Simulation summary

Within PET-MAD-S 1.6 (machine-learned potential), GaAl2H9 [P-3m1] is found to have a lowest zone-center optical phonon frequency (negative if imaginary) of 204.4 1/cm. Within PET-OMat-S (machine-learned potential), 3C-SiC (+0.5% equibiaxial strain in (111)) is found to have a lowest zone-center optical phonon frequency (negative if imaginary) of 767.1 1/cm. Within PBE, Ge3Si3N8 [P-6] (+1% equibiaxial strain in (0001)) is found to have a lowest zone-center optical phonon frequency (negative if imaginary) of 137.6 1/cm, a mean electronic dielectric constant ε_∞ of 4.736, a long-wavelength refractive index n_∞ averaged over polarisation directions of 2.176 and an optical birefringence (extraordinary minus ordinary) of 0.004. Within PET-OMat-S (machine-learned potential), ZnO [P42/mnm] is found to have a lowest zone-center optical phonon frequency (negative if imaginary) of 54.03 1/cm. Ge3SiO8 [Cmmm] (+2% equibiaxial strain in (001)) was studied in PBEsol, where its lowest zone-center optical phonon frequency (negative if imaginary) equals 173.2 1/cm, its mean electronic dielectric constant ε_∞ equals 4.190 and its long-wavelength refractive index n_∞ averaged over polarisation directions equals 2.047. Within PBE, Ce2SnSiO8 [I-4m2] ((110) in-plane biaxial strain of +2%, no out-of-plane cell relaxation) is found to have a lowest zone-center optical phonon frequency (negative if imaginary) of 57.90 1/cm. Within optB88-vdW, HfZrCN [P3m1] is found to have a lowest zone-center optical phonon frequency (negative if imaginary) of 154.9 1/cm. CuAu-type NaBi was studied in r2SCAN, where its lowest zone-center optical phonon frequency (negative if imaginary) equals 101.1 1/cm. CsKBrI [P4mm] (+1% biaxial strain in the (100) plane) was studied in PBEsol, where its lowest zone-center optical phonon frequency (negative if imaginary) equals 24.35 1/cm, its mean electronic dielectric constant ε_∞ equals 2.704 and its long-wavelength refractive index n_∞ averaged over polarisation directions equals 1.644. LaYGa2O6 [P4/mmm] was studied in SevenNet-0 (machine-learned potential), where its lowest zone-center optical phonon frequency (negative if imaginary) equals -165.6 1/cm. PdCo2 [P-3m1] was studied in PET-OMat-S (machine-learned potential), where its lowest zone-center optical phonon frequency (negative if imaginary) equals 89.88 1/cm. YSc2In2N5 [Imm2] was studied in MACE-MPA-0 (machine-learned potential), where its lowest zone-center optical phonon frequency (negative if imaginary) equals 89.17 1/cm.